Simulation summary

Calculations on Y2GaAl4Si (space group Amm2, orthorhombic) with HSE yield a calculated band gap of 0.00 eV. Calculations on SbOI (space group P4/nmm, tetragonal) with HSE03 yield a calculated band gap of 1.79 eV. With r²SCAN, we obtain for Al4Zr2C5 (space group R-3m, rhombohedral) a calculated band gap of 0.00 eV. With r²SCANh, we obtain for CdMoF6 (space group R-3) a calculated band gap of 1.73 eV. With sX-LDA, we obtain for Al3B2Sb5 (space group I-4m2, tetragonal) (biaxially strained by -1.5% in the (001) plane) a calculated band gap of 0.47 eV. Calculations on In2CdTe2 (space group P2_1/m, monoclinic) with HSE yield a calculated band gap of 0.00 eV. With HSE12s, we obtain for ScIn3C3 (space group P6_3/mmc, hexagonal) (in the unit cell of ScGa3C3) a calculated band gap of 1.41 eV. With HSEsol, we obtain for Sc2OS2 (space group P4/nmm, tetragonal) ((001) in-plane biaxial strain of +3.6%, no out-of-plane cell relaxation) a calculated band gap of 0.85 eV. Calculations on C4H6N4O3S2 (space group P-1, triclinic) (at p = 2 GPa) with rVV10 (remark: doubtful: the cell isn't fully relaxed) yield a calculated band gap of 3.02 eV. Calculations on TiP (space group Fm-3m) (on the lattice of ScP) with PBEsol+DMFT yield a calculated band gap of 0.00 eV. With HSE, we obtain for GeSe2 (space group I-42d, tetragonal) (biaxially strained by +1.6% in the (001) plane) a calculated band gap of 2.69 eV. Experiment gives unstrained GeSe2 (amorphous) an optical gap of 2.18 eV (298 K, Tauc gap). Calculations on Sc4PtCdAlGa (space group R3m) with GGA-PBEsol yield a calculated band gap of 0.00 eV. Calculations on MgHf2N (space group C2/m, monoclinic) with HSE12 yield a calculated band gap of 0.00 eV. Calculations on CuBSSe (space group Cc, monoclinic) (biaxially strained by +1.6% in the (100) plane) with r²SCAN yield a calculated band gap of 1.64 eV. With DFT-LDA, we obtain for TlInBiH (space group P3m1, trigonal) a calculated band gap of 0.00 eV. With CAM-B3LYP, we obtain for CB4Cl6O (space group R3m, rhombohedral) ([11-20]–[0001] shear strain: +4.5%) a calculated band gap of 8.52 eV. With DD-PBE0, we obtain for Cs2Rb2AgAuP2 (space group C2, monoclinic) ([010]–[100] shear strain: +1.2%) a calculated band gap of 1.78 eV. Calculations on FeCo3Pd (space group P2_1/m, monoclinic) with HSE yield a calculated band gap of 0.00 eV. Calculations on CoNiAl12 (space group P-1, triclinic) (under uniaxial strain of +2.4% in the [001] direction) with HSE yield a calculated band gap of 0.00 eV. With DFT-LDA, we obtain for Nb6MoPd (space group Cmmm) (at 3 GPa) a calculated band gap of 0.00 eV. With OFR2, we obtain for IrGe4 (space group P3121) a calculated band gap of 0.00 eV. With r²SCAN+rVV10, we obtain for Lu2C3N6 (space group C2/m, monoclinic) (in the unit cell of Y2C3N6) a calculated band gap of 2.79 eV. With HSE, we obtain for Ta2CrGe3C6 (space group P3m1, trigonal) a calculated band gap of 0.00 eV. With HSE, we obtain for Co2AlCu (space group P4mm, tetragonal) a calculated band gap of 0.00 eV.